## YCu2Ga2 in I4/mmm, Sr substituting for Y, 1 in 5
GGA-PBEsol results
remark: doubtful: the average over energy may be far from the value at the Fermi level itself, and can even change the other way
electronic DOS in a window of about ±0.4 eV centered on the Fermi energy: 0.497 states/eV per atom

## BaMgGa in P4/nmm, tin-on-gallium substitution, 1 out of 8
GGA-PBEsol results
electronic DOS in a window of about ±0.4 eV centered on the Fermi energy: 0.703 states/eV per atom

## BaHg₂Ga₃ in P6/mmm
PET-MAD-S 1.6 (machine-learned potential) results
incompressibility: 43 GPa

## In4GaAs3Sb2 in R3m, (11-20) surface, 8.7 Å film
DFT-LDA results
EA: 4.2 eV

## Cd5SSe2Te2 in Cm, (010) surface, 8.8 Å film
mBEEF results
remark: doubtful: it includes the strain energy of another functional's geometry
E_surf: 0.3 J/m^2

## SrPd4Bi2 in I4/mcm, neutral Pd-on-Bi antisite, 28-atom cell
r²SCAN results
mean radial displacement of the defect's first coordination shell (positive outward): -0.027 angstrom
max. displacement of host atoms: 0.251 angstrom

## ScZrRuCo in P4mm, La substituting for Sc, 1 in 8
PET-OMat-S (machine-learned potential) results
ΔE_sub: 1.5 eV

## ZrS2Br2, Sb substituting for S (site 1 of 2) in a sheet, 8.33% Sb
BEEF-vdW results
calculated energy gap between occupied and unoccupied states: 0.433 eV

## MgBePbGeP4 in I-4
GGA-PBEsol results
incompressibility: 69 GPa

## Hf₂ZrTiTe₈, two-dimensional (2D) nanosheet
r²SCAN results
work function: 4.9 eV

## Lu3In5 in Cmmm
r2SCAN+SOC results
calculated energy band gap: 0.0 eV

## LaCu₂Zn₄(101) surface in I4/mmm, 8.0 Å thick
GGA-PBEsol results
E_surf: 1.5 J/m^2

## Pt₅Ag₆ in Cm, palladium-on-platinum substitution (next to 8 Ag and 4 Pt), 1 out of 15
r²SCAN results
lattice parameter a: 14.66 angstrom
unit-cell parameter b: 2.798 angstrom
c lattice constant: 8.689 angstrom
⟨d⟩ from the doped site to its 12 NNs: 2.837 angstrom
volume change per atom: -0.049 %

## Cs₃Rb₂CuBi₂ in R3̄m
HSE results
mean atomic volume: 45 Å^3/atom

## TaMoRh8 in Cmmm
vdW-DF-cx results
calculated energy band gap: 0.0 eV

## ilmenite-type MgTiO₃, barium-on-magnesium substitution, 1 out of 14
SevenNet-0+D3(BJ) (machine-learned potential) results
ΔE_sub: 2.0 eV